Compound  Space group  System  Method  Remark  Result
ordered Ga0.75Al0.25P0.25Sb0.75  Pmm2  -  HISS+SOC  -  theoretical largest spacing between adjacent energy levels near the Fermi level 0.816 eV; theoretical occupied-unoccupied gap 0.816 eV
WIr2Co  Ama2  -  PBEsol  -  enthalpy of formation -0.3 eV atom⁻¹
VAu3  P4/nmm  -  SevenNet-l3i5 (machine-learned potential)  doubtful: it relaxed to a cell whose proportions differ from the given one's by over 8%  volume per atom 17 Å3/atom
Zr5In  Cmmm  -  LDA  -  theoretical energy gap 0.0 eV
RbTlCdSe2 (010)  C2/m  8.8 Å film  PBEsol+D3(BJ)  doubtful: it includes the strain energy of another functional's geometry  surface formation energy 0.5 J/m²
rhombohedral HoOF  -  -  PBEsol+SOC  -  net spin moment 1.3 Bohr magnetons per atom
PdPtGe (100)  I-4m2  6.0 Å film  rVV10  -  density of states within about 0.2 eV of the Fermi energy 0.321 states/eV per atom
delafossite AgInO2  R-3m  V substituting for In, 1 in 7  PBEsol  -  substitution energy -1.3 eV
perovskite YTiO3  -  Cl-on-O substitution (Cl(O)) (5-fold site), 1 in 24  MACE-MPA-0 (machine-learned potential)  -  substitution energy 4.8 eV
HfIrSn (110)  F-43m  4.5 Å film  optB88-vdW  -  workfunction 4.2 eV
Sr2NiBiO6  I4/mmm  -  PBEsol  -  density of states within about 0.4 eV of the Fermi energy 0.423 states/eV per atom
TaCoNi2 (100)  I-4m2  3.6 Å film  r²SCAN  -  workfunction 4.3 eV